Computed values

| compound | space group | case | method | remark | surface energy [J/m2] |
|---|---|---|---|---|---|
| Ba2Pd3 | Cmce | (011) surface | r2SCAN | - | 0.7 |
| ZrSi(100) surface | Fm3̄m | - | r2SCAN | - | 1.1 |
| Bi₂ZrO₅(001) surface | Pnma | - | r2SCAN | - | 0.7 |
| Mg₆Hf₉N₁₆(105̄) surface | C2/m | - | r2SCAN | - | 1.4 |
| NaMgAl13Te20 | P1 | (1-10) surface | r²SCAN+rVV10 | - | 0.3 |
| HgIn14Ge6S28 | P-1 | (001) surface | r2SCAN | - | 0.2 |
| Al₂CS(112) surface | I4̄2d | - | r2SCAN | may be polar | 2.2 |
| Zr₂O₃(001) surface | P4̄m2 | - | PBEsol | - | 1.4 |
| AgZn₂InS₄(001) surface | I4̄2m | - | r2SCAN | - | 0.6 |
| α-SnO(001) surface | - | - | r²SCAN+rVV10 | - | 0.3 |
| Cs₂NaBiBr₆(210) surface | Fm3̄m | - | r²SCAN+rVV10 | perhaps lowered by a distortion | 0.3 |
| La2Th2Ge3 | I213 | (100) surface, another cut | r2SCAN | - | 1.1 |
| CaYNiGa₃(001) surface | P4̄m2 | spin polarization neglected | r2SCAN | - | 0.5 |
| TiMoN₂(013) surface | Pmm2 | - | r2SCAN | - | 2.8 |
| Mg2MoO5 | C2/m | (001) surface | r2SCAN | - | 0.4 |
| LiGdHg7Zn7Se8S8 | Cm | (11-3) surface | r²SCAN+rVV10 | - | 0.5 |
| Ni₂Si(101̄2) surface | P3̄m1 | spin polarization neglected | r2SCAN | perhaps lowered by a distortion | 1.6 |
| KBa₇Bi₃Te₃(43̄1̄1) surface | R3 | - | r²SCAN+rVV10 | - | 0.6 |
| KSrCaNF₂(112̄0) surface | R3m | - | r2SCAN | - | 0.7 |
| TlHfO(AsO4) | P41 | (110) surface | r2SCAN | - | 0.8 |
| SnSiI₈(201) surface | P2₁3 | - | r²SCAN+rVV10 | - | 0.1 |
| Heusler Fe₂TiAl(331) surface | - | - | r2SCAN | - | 2.2 |
| MgPd2Ga | Fm-3m | (331) surface | r2SCAN | - | 1.2 |
| Zn₂Mo₃O₈(0001) surface | R3̄m | - | r2SCAN | - | 0.7 |
| Sm₂BiSb(101̄4) surface | R3̄m | - | r2SCAN | - | 0.6 |
| Ti₂Fe₃Zn(011̄1) surface | P3̄m1 | - | r2SCAN | - | 2.1 |
| Lu₂NiGe₆(221) surface | C2/m | spin polarization neglected | r²SCAN+rVV10 | - | 1.4 |
| Li₂MgNi₂CuAs₃(122) surface | Amm2 | spin polarization neglected | r2SCAN | - | 0.9 |
| Al₃IrTe₆(303̄1) surface | P3̄1c | - | r²SCAN+rVV10 | - | 0.4 |
| monoclinic Ga₂Se₃(010) surface | - | - | r2SCAN | - | 0.4 |
| BaLuYSn₂Se(001) surface | I4̄m2 | - | r²SCAN+rVV10 | - | 0.4 |
| KY₂CuS₄(130) surface | Cmcm | different surface termination | r2SCAN | may be polar | 0.7 |